Computed values

Formula & Symmetry & System & Functional & Remark & net magnetization [Bohr magnetons per atom] \\
\hline
LaVN2(10-10) surface & P3_121 & thickness t = 16.0 Å & r2SCAN & - & 0.2 \\
Pd3RhNi & Cm & - & PBEsol & - & 0.5 \\
Mg5MnPt6(001) surface & Immm & thickness t = 12.4 Å & r2SCAN & - & 0.4 \\
Na2ReI6 & P-31m & - & M06-SX & not the ground state & 0.1 \\
Fe2Co2Ni(11-20) surface & R3m & thickness t = 3.7 Å & r2SCAN & - & 2.2 \\
Fe3Pt2 & - & film, in (001) orientation,, approx. thickness: 9 Å, orientation: {100} (parent cubic basis) & LDA & - & 1.9 \\
TiPd3Zn2(110) surface & P4/mmm & thickness t = 8.1 Å & AM05 & - & 0.1 \\
VRh8 & - & film, in (100) orientation,, approximately 8 Å thick, {110} in cubic notation, with nickel replacing the outermost rhodium & BEEF-vdW & - & 0.2 \\